DFT results

adsorbed acetic acid on the bare (111) surface of rhodium, intact molecule, surface coverage 1.01 nm^-2 | vdW-DF2 | closest bonding distance of adsorbate O to surface Rh: 2.25 Å